Computed values

formula & space group & system & functional & DOS within ~0.4 eV of EF [states/eV per atom] \\
\hline
trigonal YSb4Te7 & P-3m1 & - & r²SCAN+rVV10 & 0.387 \\
tetragonal CaPd2In7 & I4/mmm & neutral Ca on the Pd site, 30-atom host supercell & DFT-r2SCAN & 0.364 \\